{"formula": "NiPtFe", "sg": "P3m1", "case": "-1.5% biaxial strain in the (0001) plane", "xc": "EAM (force field)", "average volume per atom [Å3/atom]": 11.9}
{"formula": "GaIn4PAs4", "sg": "I-4m2", "xc": "HSE03", "calculated E_g [eV]": 0.56}
{"formula": "Cu2TiHfGe2", "sg": "I4mm", "case": "+3.6% biaxial strain in the (110) plane", "xc": "GGA-PBEsol", "average volume per atom [Å3/atom]": 15.9}
{"formula": "Cd2AsCl", "sg": "P3m1", "case": "+2.4% biaxial strain in the (0001) plane", "xc": "PW91", "strain energy E_s [meV per atom]": 7.425, "mean in-plane stress (negative in compression) [GPa]": 1.654}
{"formula": "Si3CGe2", "sg": "P3m1", "case": "+1% biaxial strain in the (0001) plane", "xc": "MACE-MPA-0 (machine-learned potential)", "average volume per atom [Å3/atom]": 18.0}
{"formula": "SnGe2C", "sg": "P3m1", "xc": "vdW-DF", "formation energy from the elements [eV per atom]": 0.46}
{"formula": "Hf2SrCaO6", "sg": "Pmm2", "xc": "MACE-MPA-0 (machine-learned potential)", "average volume per atom [Å3/atom]": 14.2}
{"formula": "orthorhombic silicon diselenide", "xc": "PBE+D3(BJ)", "electron effective mass [m_e]": 0.59}
{"formula": "MoHfN2", "sg": "P-6m2", "xc": "r²SCAN", "density of states within about 0.2 eV of the Fermi energy [states/eV per atom]": 0.415, "average band velocity magnitude at E_F [10⁵ m/s]": 4.416}
{"formula": "Al2Ga3InP6", "sg": "P3m1", "xc": "MACE-MPA-0 (machine-learned potential)", "average volume per atom [Å3/atom]": 21.8}
{"formula": "Mo3O", "sg": "P-31c", "case": "at 3 GPa", "xc": "GGA-PBEsol", "average volume per atom [Å3/atom]": 12.9}
{"formula": "In2Al3P5", "sg": "Imm2", "case": "+2% biaxial strain in the (100) plane", "xc": "GGA-PBEsol", "strain energy E_s [meV per atom]": 8.524, "mean in-plane stress (negative in compression) [GPa]": 3.021}